polar orthorhombic (Pca21) ZrO2 with Sr on 3.12% of the cation sites and Ta on 6.25% of the cation sites, stress-free, one quasi-random Zr29Ta2SrO64 cell, single domain, axis 1 the long one and 3 along the polarization as counted from fluorite by LDA (remark: not checked against measurements) → C$_{44}$ 85 GPa, C$_{55}$ 91 GPa, C$_{66}$ 127 GPa
polar orthorhombic (Pca21) HfO2 with Yb on 12.5% of the cation sites and compensating vacancies on 3.12% of the O sites, stress-free, one quasi-random Hf28Yb4O62 cell, single domain, axis 1 the long one and 3 along the polarization as counted from fluorite by r2SCAN+rVV10 (remark: not checked against measurements) → C$_{44}$ 80 GPa, C$_{55}$ 62 GPa, C$_{66}$ 108 GPa
polar orthorhombic (space group No. 29) ZrO$_2$ with Sc on 6.25% of cation sites, compensating V_O on 1.56% and uncompensated V_O on 3.12% of O sites, zero external stress, one Zr$_{30}$Sc$_2$O$_{61}$ SQS supercell, one domain, index 1 for the long axis and 3 for the polar axis, pointing along P relative to fluorite by HSE (remark: not checked against measurements) → C$_{44}$ 80 GPa, C$_{55}$ 72 GPa, C$_{66}$ 104 GPa
polar orthorhombic (Pca21) HfO$_2$ with Ce on 37.5% of the cation sites, zero external stress, one Hf$_{20}$Ce$_{12}$O$_{64}$ SQS supercell, one domain, index 1 for the long axis and 3 for the polar axis, pointing along P relative to fluorite by r2SCAN+rVV10 (remark: not checked against measurements; the polar phase is strongly distorted) → C$_{44}$ 69 GPa, C$_{55}$ 56 GPa, C$_{66}$ 82 GPa
polar orthorhombic (Pca21) HfO$_2$ with Ce on 6.25% of the cation sites, (111) thin film under 0% epitaxial strain, equal biaxial, one Hf$_{30}$Ce$_2$O$_{64}$ SQS supercell, single-domain, Cartesian 1 along the longest lattice vector of the polar cell, 3 along +P with fluorite as the zero of polarization by r2SCAN+rVV10 (remark: not checked against measurements) → C$_{44}$ 95 GPa, C$_{55}$ 93 GPa, C$_{66}$ 133 GPa
Hf$_{0.5}$Zr$_{0.5}$O$_2$:La (Pca2₁, 12.5% cation-site substitution, 3.12% of O sites vacant for charge balance), (001) thin film under +2% epitaxial strain, equal biaxial, one Hf$_{14}$Zr$_{14}$La$_4$O$_{62}$ SQS supercell, single-domain, Cartesian 1 along the longest lattice vector of the polar cell, 3 along +P with fluorite as the zero of polarization by r2SCAN+rVV10 (remark: not checked against measurements; the polar phase is strongly distorted) → C$_{44}$ 68 GPa, C$_{55}$ 43 GPa, C$_{66}$ 63 GPa
polar orthorhombic (space group No. 29) HfO$_2$ with Y on 6.25% of cation sites, compensating V_O on 1.56% and uncompensated V_O on 3.12% of O sites, zero external stress, one Hf$_{30}$Y$_2$O$_{61}$ SQS supercell, one domain, index 1 for the long axis and 3 for the polar axis, pointing along P relative to fluorite by r²SCAN (remark: not checked against measurements; an electronic state is unsure) → C$_{44}$ 91 GPa, C$_{55}$ 82 GPa, C$_{66}$ 120 GPa
HfO$_2$:Eu (Pca2₁, 12.5% cation-site substitution, 3.12% of O sites vacant for charge balance), zero external stress, one Hf$_{28}$Eu$_4$O$_{62}$ SQS supercell, one domain, index 1 for the long axis and 3 for the polar axis, pointing along P relative to fluorite by GGA-PBEsol (remark: not checked against measurements) → C$_{44}$ 74 GPa, C$_{55}$ 53 GPa, C$_{66}$ 99 GPa
polar orthorhombic (Pca21) Hf$_{0.5}$Zr$_{0.5}$O$_2$ with C on 3.12% of the cation sites, zero external stress, one Zr$_{16}$Hf$_{15}$CO$_{64}$ SQS supercell, one domain, index 1 for the long axis and 3 for the polar axis, pointing along P relative to fluorite by r2SCAN+rVV10 (remark: not checked against measurements) → C$_{44}$ 85 GPa, C$_{55}$ 87 GPa, C$_{66}$ 121 GPa
polar o-phase of Hf$_{0.5}$Zr$_{0.5}$O$_2$ (Pca2₁), (011) thin film under 0% epitaxial strain, equal biaxial, one Hf$_{16}$Zr$_{16}$O$_{64}$ SQS supercell, single-domain, Cartesian 1 along the longest lattice vector of the polar cell, 3 along +P with fluorite as the zero of polarization by LDA (remark: not checked against measurements) → C$_{44}$ 92 GPa, C$_{55}$ 98 GPa, C$_{66}$ 138 GPa
Hf$_{0.5}$Zr$_{0.5}$O$_2$:Ba (Pca2₁, 3.12% cation-site substitution, 1.56% of O sites vacant for charge balance), (001) thin film under +1% epitaxial strain, equal biaxial, one Zr$_{16}$Hf$_{15}$BaO$_{63}$ SQS supercell, single-domain, Cartesian 1 along the longest lattice vector of the polar cell, 3 along +P with fluorite as the zero of polarization by GGA-PBEsol (remark: not checked against measurements) → C$_{44}$ 81 GPa, C$_{55}$ 74 GPa, C$_{66}$ 103 GPa
polar orthorhombic (Pca2_1) Hf$_{0.5}$Zr$_{0.5}$O$_2$, Y on 6.25% of cation sites, Ce on 3.12% of cation sites, compensating O vacancies on 1.56% of O sites, zero external stress, one Zr$_{15}$Hf$_{14}$Y$_2$CeO$_{63}$ SQS supercell, one domain, index 1 for the long axis and 3 for the polar axis, pointing along P relative to fluorite by HSE (remark: not checked against measurements) → C$_{44}$ 84 GPa, C$_{55}$ 74 GPa, C$_{66}$ 109 GPa